First-principles data

We ran DFT-LDA on the tin platinum telluride SnPt3Te8 (P-3m1) (+2% equibiaxial strain in (0001), other strain components zero) and found that its D(E) averaged from about 0.4 eV below to about 0.4 eV above EF is 0.416 states/eV per atom.
We ran HSE06 hybrid DFT on the La-Pd-Pt-Al compound La2Pd4Pt2Al (C2/m) (+3.6% [001] uniaxial strain) and found that its D(E) averaged from about 0.2 eV below to about 0.2 eV above EF is 0.293 states/eV per atom.
We ran HSE06 hybrid DFT on CdAl4Sb4Se (R3m) (+1.2% [11-20] uniaxial strain) and found that its calculated Eg is 1.5 eV.
When the Sc-Ti-Zn compound Sc5TiZn6 (Immm) is calculated with PBEsol+DMFT (remark: doubtful: the result may owe much to the strain of another method's geometry), the largest local d moment surviving at long times in the paramagnet is 0.892 μB, the largest instantaneous d-electron local moment is 1.904 μB and the effective mass enhancement is 1.263.